Computed values

- Sn3Ge2S2Se8 (space group P-3m1), P incorporated on the S sublattice (PS), on 1 of 6 sublattice sites: HSE03 DOS within ~0.4 eV of E_F 0.263 states/eV per atom
- Ni3N (space group P6322): SOGGA DOS within ~0.4 eV of E_F 0.698 states/eV per atom
- ordered Sn0.125Ge0.75Si0.125 (space group Cm), neutral Ge vacancy defect (VGe) (site 6 of 6), simulation box of 32 atoms: DFT (PBEsol) DOS within ~0.4 eV of E_F 0.160 states/eV per atom
- Sr2AgGeSi2 (space group Fmmm), neutral O interstitial (O(i)), simulation box of 24 atoms: HISS (remark: doubtful: the average over energy may be far from the value at the Fermi level itself, and can even change the other way) DOS within ~0.4 eV of E_F 0.145 states/eV per atom
- Y3Ag2Al7 (space group R-3m), Zr substituting for Y (20-fold site), 8.33% Zr: hybrid DFT (HSE06) DOS within ~0.4 eV of E_F 0.284 states/eV per atom
- Sn2Si4C3Ge3 (space group P1), neutral C vacancy defect (VC) (next to 3 Si and 1 Sn), simulation box of 24 atoms: MS0 DOS within ~0.4 eV of E_F 0.133 states/eV per atom
- In3Se4 (space group P-43m), Al substituting for In, 16.7% Al: hybrid DFT (HSE06) DOS within ~0.4 eV of E_F 0.269 states/eV per atom
- IrCoNi4Al6 (space group I4mm), neutral Co-on-Ni antisite (site 1 of 4), 24-atom cell: HISS DOS within ~0.4 eV of E_F 0.213 states/eV per atom, spin polarization near the Fermi level 8.14 %, total spin moment m_s of the cell 5.851 μB, maximum site-projected spin moment 1.488 μB